Simulation summary

r²SCAN run on cubic MgNi2Al in No. 225 finished: bulk modulus B = 136 GPa
GGA-PBEsol run on HgCd2S2Se in P3m1 finished: bulk modulus B = 58 GPa
PET-MAD-S 1.6 (machine-learned potential) run on AuCdAlTe3 in Cm finished: bulk modulus B = 46 GPa
MACE-MPA-0 (machine-learned potential) run on orthorhombic Zr3Ge4 in No. 63 finished: bulk modulus B = 116 GPa
MACE-MPA-0 (machine-learned potential) run on orthorhombic CoCu3Al8 in No. 21 finished: bulk modulus B = 111 GPa
GGA-PBEsol run on rhombohedral InGaAl5P7 in No. 160 finished: bulk modulus B = 83 GPa
MACE-MPA-0 (machine-learned potential) run on tetragonal Fe3Co4Si in No. 139 finished: bulk modulus B = 212 GPa
rVV10 run on orthorhombic C10H4F2O2Te in No. 62 finished: bulk modulus B = 14 GPa
Stillinger-Weber (force field) run on rhombohedral Cd2Zn5S7 in No. 160 finished: bulk modulus B = 82 GPa
HSE06 run on cubic ZnRh7 in No. 225 finished: bulk modulus B = 266 GPa
MACE-MPA-0 (machine-learned potential) run on orthorhombic TiNbMo5 in No. 42 finished: bulk modulus B = 242 GPa
SevenNet-0 (machine-learned potential) run on hexagonal CaCdSn in No. 194 finished: bulk modulus B = 34 GPa
PET-OMAD-S (machine-learned potential) run on cubic BaSrHgGe in No. 216, on the lattice of BaSrHgSn finished: bulk modulus B = 23 GPa
SevenNet-0 (machine-learned potential) run on rhombohedral CaYB2S6 in No. 148 finished: bulk modulus B = 44 GPa
r²SCAN run on chalcopyrite MgGeAs2, at 0.5 GPa finished: bulk modulus B = 62 GPa
PET-OMAD-S (machine-learned potential) run on hexagonal ZrPdGe in No. 186 finished: bulk modulus B = 139 GPa
PET-OMat-S (machine-learned potential) run on cubic Nb3W5 in No. 229 finished: bulk modulus B = 246 GPa
GGA-PBEsol run on tetragonal MnPd3Ni4 in No. 139 finished: bulk modulus B = 198 GPa
MACE-MPA-0 (machine-learned potential) run on tetragonal Ca2MgPt4Al3 in No. 115 finished: bulk modulus B = 85 GPa
MACE-MPA-0 (machine-learned potential) run on NiAlSn in F-43m, on the lattice of NiAlGe finished: bulk modulus B = 207 GPa
PET-OMat-S (machine-learned potential) run on Pt5Li in P4/mmm finished: bulk modulus B = 120 GPa
r²SCAN run on TiNb3Ga4 in Pmm2 finished: bulk modulus B = 157 GPa
GGA-PBEsol run on cubic NaRa2ReO6 in No. 225 finished: bulk modulus B = 89 GPa
MACE-MPA-0 (machine-learned potential) run on tetragonal Na5CuO2Te in No. 123 finished: bulk modulus B = 32 GPa